DFT results

ωB97X-D3(BJ) predicts that the gas-phase silylation reaction ScBr3 + Si2Cl6 → Sc(SiCl3)Br2 + SiBrCl3 has an internuclear separation of the reacting Sc–Br bond in the first reactant of 2.41 Å, a Sc-Br Mayer BO (reacting bond, reactant 1) of 1.12, a q(Sc) (Hirshfeld, reactant 1) of 0.59 e, a reacting Si–Si bond distance in reactant 2 of 2.31 Å, a MBO(Si–Si) for the reacting bond in the second reactant of 0.90 and a partial atomic charge (Hirshfeld) on the reacting silicon of the second reactant of 0.24 e.

ωB97X-D3(BJ) predicts that the gas-phase Sc(CH3)Br2···Al(CH3)3 adduct formed prior to ligand exchange to Sc(CH3)2Br and Al(CH3)2Br (singlet) has a r(Sc–Br) of the scissile bond of 2.44 Å, a bond order (Mayer) of the Sc–Br bond broken on going from reactants to products of 1.09, a r(Al–C) of the scissile bond of 2.12 Å, a bond order (Mayer) of the Al–C bond broken on going from reactants to products of 0.55, a scandium–carbon distance for the bond that the reaction forms of 2.22 Å and a Mayer bond order of the Sc–C bond formed in the reaction of 0.68.